First-principles data

Compound & Space group & Theory & Density ρ [g/cm3] & Formation energy with respect to competing phases [meV per atom] & Cohesive energy [eV/atom] & DOS at the Fermi level [per eV per atom] \\
\hline
trigonal FeGaMn & P-3m1, trigonal & GGA-PBE & 8.11 & 38 & 3.90 & 0.61 \\